DFT results

Within BLYP, AuCdTi₂ (space group Pmm2) (m/n superlattice, m = 3, n = 3) (remark: doubtful: it includes the strain energy of another functional's geometry) is found to have a ΔE_f of -0.18 eV per atom.
Ga₂Se₂Te (space group I4₁md) was studied in DFT (r2SCAN), where its ΔE_f equals -0.62 eV per atom.
GaAu₃Te₂Se₂ (space group Cm) (m/n superlattice, m = 2, n = 2) was studied in DFT (PBEsol), where its ΔE_f equals -0.07 eV per atom.
Ag₂SiSTe₂ (space group Cmc2₁) was studied in hybrid DFT (HSE06), where its ΔE_f equals -0.22 eV per atom.
Within DFT (r2SCAN), MgSnSb2 (space group I-42d) is found to have a ΔE_f of -0.22 eV per atom.
Within MACE-MPA-0 (machine-learned potential), Rh2SnSiS2 (space group P21) (2 + 2 superlattice) is found to have a ΔE_f of -0.50 eV per atom.
Within DFT (PBEsol), HfRbCsF₄Br₂ (space group Cm) (m/n superlattice, m = 1, n = 1) is found to have a ΔE_f of -2.87 eV per atom.
Within vdW-DF, Cu₂NiSr (space group R3m) (remark: doubtful: it includes the strain energy of another functional's geometry) is found to have a ΔE_f of -0.11 eV per atom.
Within r2SCAN-L, NiPtGe (space group P4/nmm) (remark: doubtful: it includes the strain energy of another functional's geometry) is found to have a ΔE_f of -0.33 eV per atom.
SnZr₃ (space group P6₃/mmc) was studied in r2SCAN+rVV10 (remark: doubtful: it includes the strain energy of another functional's geometry), where its ΔE_f equals -0.42 eV per atom.
MoReB₂ (space group P2/c) (m/n superlattice, m = 2, n = 2) was studied in hybrid DFT (HSE06) (remark: doubtful: it includes the strain energy of another functional's geometry), where its ΔE_f equals -0.34 eV per atom.
Fe6AlGa (space group Pmmn) (2 + 2 superlattice) was studied in PET-OMat-S (machine-learned potential), where its ΔE_f equals -0.14 eV per atom.
HgAuCsTe₂ (space group Cmme) was studied in DFT (PBEsol), where its ΔE_f equals -0.41 eV per atom.
Al₂Ir (space group Fm3̄m) was studied in BEEF-vdW, where its ΔE_f equals -0.68 eV per atom.
Within SevenNet-l3i5 (machine-learned potential), FeCoPd3 (space group R3m) is found to have a ΔE_f of 0.05 eV per atom.
Within DFT (PBEsol), MgFePdPt (space group Pmmm) (1 + 1 superlattice) is found to have a ΔE_f of -0.38 eV per atom.
Ru2BiSb (space group Pmc21) (1 + 1 superlattice) was studied in DFT (PBEsol), where its ΔE_f equals 0.14 eV per atom.
AlLaSe₂ (space group Pm) was studied in PBEsol+D3(BJ) (remark: doubtful: it includes the strain energy of another functional's geometry), where its ΔE_f equals -1.36 eV per atom.
Within hybrid DFT (HSE06), CsSbTe₂ (space group R3m) is found to have a ΔE_f of -0.56 eV per atom.
Within rSCAN, Ni₃CoGe₂ (space group P4mm) (remark: doubtful: it includes the strain energy of another functional's geometry) is found to have a ΔE_f of -0.16 eV per atom.
HgZnAs₂P₂ (space group P222₁) (m/n superlattice, m = 2, n = 2) was studied in PET-OMAD-S (machine-learned potential), where its ΔE_f equals 0.00 eV per atom.
Within PET-OMat-S (machine-learned potential), AgAu₄La (space group F4̄3m) is found to have a ΔE_f of -0.48 eV per atom.
Within PET-OMat-S (machine-learned potential), Ga₂Ni₃Ta (space group P4/mmm) is found to have a ΔE_f of -0.31 eV per atom.
YBiO3 (space group P-3m1) (2 + 2 superlattice) was studied in DFT-LDA (remark: doubtful: it includes the strain energy of another functional's geometry), where its ΔE_f equals -2.63 eV per atom.
Within WC, IrSn4 (space group Ccce) (remark: doubtful: it includes the strain energy of another functional's geometry) is found to have a ΔE_f of -0.24 eV per atom.
Within DFT (r2SCAN), InCu₄Y (space group F4̄3m) is found to have a ΔE_f of -0.31 eV per atom.
ordered Ru₂Si₀.₅Ge₀.₅ (space group Pmc2₁) (m/n superlattice, m = 1, n = 1) was studied in MS-PBEl (remark: doubtful: it includes the strain energy of another functional's geometry), where its ΔE_f equals -0.26 eV per atom.
Within RPA@r2SCAN, Sc₃B (space group R3̄m) (remark: doubtful: it includes the strain energy of another functional's geometry) is found to have a ΔE_f of 0.04 eV per atom.
RhFeTi₂ (space group Fm3̄m) was studied in WC, where its ΔE_f equals -0.58 eV per atom.
Within DFT (PBEsol), Ni₂ZrHfGe₄ (space group P4mm) is found to have a ΔE_f of -0.63 eV per atom.
Within hybrid DFT (HSE06), ordered YSi₁.₅Ge₁.₅ (space group C2/m) (m/n superlattice, m = 2, n = 2) is found to have a ΔE_f of -0.41 eV per atom.
Within DFT (r2SCAN), Ga4Se3STe2 (space group Cm) is found to have a ΔE_f of -0.64 eV per atom.